Br8Ga2Ra [No. 12] by r²SCAN+rVV10 shifted to the HSE06 gap => absorption threshold for vertical transitions at α = 1 μm⁻¹ 4.43 eV, calculated onset energy in excess of the band gap Eg 0.19 eV, absorption threshold for vertical transitions at α = 10 μm⁻¹ 4.96 eV, direct contribution to the absorption coefficient at 589 nm 0.00 per μm, ideal solar cell efficiency for a 0.5 μm thick absorber with direct absorption only 0.0 %
Li3O4U [No. 139] by r²SCAN+U shifted to the HSE06 gap => absorption threshold for vertical transitions at α = 1 μm⁻¹ 4.66 eV, calculated onset energy in excess of the band gap Eg 0.99 eV, absorption threshold for vertical transitions at α = 10 μm⁻¹ 5.78 eV, direct contribution to the absorption coefficient at 589 nm 0.00 per μm, ideal solar cell efficiency for a 0.5 μm thick absorber with direct absorption only 0.0 %
HfO7Si2Sr [No. 14] by r²SCAN shifted to the HSE06 gap => absorption threshold for vertical transitions at α = 1 μm⁻¹ 7.29 eV, calculated onset energy in excess of the band gap Eg 0.44 eV, absorption threshold for vertical transitions at α = 10 μm⁻¹ 7.61 eV, direct contribution to the absorption coefficient at 589 nm 0.00 per μm, ideal solar cell efficiency for a 0.5 μm thick absorber with direct absorption only 0.0 %
HfO5SiSr [No. 15] by r²SCAN shifted to the HSE06 gap => absorption threshold for vertical transitions at α = 1 μm⁻¹ 6.83 eV, calculated onset energy in excess of the band gap Eg 0.36 eV, absorption threshold for vertical transitions at α = 10 μm⁻¹ 7.17 eV, direct contribution to the absorption coefficient at 589 nm 0.00 per μm, ideal solar cell efficiency for a 0.5 μm thick absorber with direct absorption only 0.0 %
NH4HPO3F [P-1] by r²SCAN+rVV10 shifted to the HSE06 gap => absorption threshold for vertical transitions at α = 1 μm⁻¹ 8.27 eV, calculated onset energy in excess of the band gap Eg 0.75 eV, absorption threshold for vertical transitions at α = 10 μm⁻¹ 9.42 eV, direct contribution to the absorption coefficient at 589 nm 0.00 per μm, ideal solar cell efficiency for a 0.5 μm thick absorber with direct absorption only 0.0 %
CuKO2Rb2 [No. 58] by r²SCAN shifted to the HSE06 gap => absorption threshold for vertical transitions at α = 1 μm⁻¹ 3.44 eV, calculated onset energy in excess of the band gap Eg 0.65 eV, absorption threshold for vertical transitions at α = 10 μm⁻¹ 4.59 eV, direct contribution to the absorption coefficient at 589 nm 0.00 per μm, ideal solar cell efficiency for a 0.5 μm thick absorber with direct absorption only 1.6 %
Mg2NiWO6 [P21/c] by r²SCAN+U shifted to the HSE06 gap => absorption threshold for vertical transitions at α = 1 μm⁻¹ 4.03 eV, calculated onset energy in excess of the band gap Eg 0.08 eV, absorption threshold for vertical transitions at α = 10 μm⁻¹ 4.29 eV, direct contribution to the absorption coefficient at 589 nm 0.00 per μm, ideal solar cell efficiency for a 0.5 μm thick absorber with direct absorption only 0.0 %
Br6InRbTl2 [No. 148] by r²SCAN+rVV10 shifted to the HSE06 gap => absorption threshold for vertical transitions at α = 1 μm⁻¹ 3.93 eV, calculated onset energy in excess of the band gap Eg 0.18 eV, absorption threshold for vertical transitions at α = 10 μm⁻¹ 4.13 eV, direct contribution to the absorption coefficient at 589 nm 0.00 per μm, ideal solar cell efficiency for a 0.5 μm thick absorber with direct absorption only 0.1 %
C32H30N4O4 [No. 2] by r²SCAN+rVV10 shifted to the HSE06 gap => absorption threshold for vertical transitions at α = 1 μm⁻¹ 4.76 eV, calculated onset energy in excess of the band gap Eg 0.05 eV, absorption threshold for vertical transitions at α = 10 μm⁻¹ 5.12 eV, direct contribution to the absorption coefficient at 589 nm 0.00 per μm, ideal solar cell efficiency for a 0.5 μm thick absorber with direct absorption only 0.0 %
MgNiO4Sn [No. 74] by r²SCAN+U shifted to the HSE06 gap => absorption threshold for vertical transitions at α = 1 μm⁻¹ 4.57 eV, calculated onset energy in excess of the band gap Eg 1.41 eV, absorption threshold for vertical transitions at α = 10 μm⁻¹ 5.33 eV, direct contribution to the absorption coefficient at 589 nm 0.00 per μm, ideal solar cell efficiency for a 0.5 μm thick absorber with direct absorption only 0.1 %
AtSSr [No. 12] by r²SCAN shifted to the HSE06 gap + SOC => absorption threshold for vertical transitions at α = 1 μm⁻¹ 2.95 eV, calculated onset energy in excess of the band gap Eg 0.05 eV, absorption threshold for vertical transitions at α = 10 μm⁻¹ 3.13 eV, direct contribution to the absorption coefficient at 589 nm 0.00 per μm, ideal solar cell efficiency for a 0.5 μm thick absorber with direct absorption only 5.1 %
SrC2 [Immm] by r²SCAN shifted to the HSE06 gap => absorption threshold for vertical transitions at α = 1 μm⁻¹ 4.28 eV, calculated onset energy in excess of the band gap Eg 0.36 eV, absorption threshold for vertical transitions at α = 10 μm⁻¹ 4.73 eV, direct contribution to the absorption coefficient at 589 nm 0.00 per μm, ideal solar cell efficiency for a 0.5 μm thick absorber with direct absorption only 0.0 %
CdCsF6Y [No. 74] by r²SCAN shifted to the HSE06 gap => absorption threshold for vertical transitions at α = 1 μm⁻¹ 7.59 eV, calculated onset energy in excess of the band gap Eg 1.22 eV, absorption threshold for vertical transitions at α = 10 μm⁻¹ 8.07 eV, direct contribution to the absorption coefficient at 589 nm 0.00 per μm, ideal solar cell efficiency for a 0.5 μm thick absorber with direct absorption only 0.0 %
CsYMnBr6 [P312] by r²SCAN+U+rVV10 shifted to the HSE06 gap => absorption threshold for vertical transitions at α = 1 μm⁻¹ 4.95 eV, calculated onset energy in excess of the band gap Eg 0.14 eV, absorption threshold for vertical transitions at α = 10 μm⁻¹ 5.65 eV, direct contribution to the absorption coefficient at 589 nm 0.00 per μm, ideal solar cell efficiency for a 0.5 μm thick absorber with direct absorption only 0.0 %
Al2F2O4Sn [No. 62] by r²SCAN shifted to the HSE06 gap => absorption threshold for vertical transitions at α = 1 μm⁻¹ 5.04 eV, calculated onset energy in excess of the band gap Eg 0.09 eV, absorption threshold for vertical transitions at α = 10 μm⁻¹ 5.98 eV, direct contribution to the absorption coefficient at 589 nm 0.00 per μm, ideal solar cell efficiency for a 0.5 μm thick absorber with direct absorption only 0.0 %
Cl6InRbSr [No. 163] by r²SCAN+rVV10 shifted to the HSE06 gap => absorption threshold for vertical transitions at α = 1 μm⁻¹ 5.50 eV, calculated onset energy in excess of the band gap Eg 0.16 eV, absorption threshold for vertical transitions at α = 10 μm⁻¹ 5.74 eV, direct contribution to the absorption coefficient at 589 nm 0.00 per μm, ideal solar cell efficiency for a 0.5 μm thick absorber with direct absorption only 0.0 %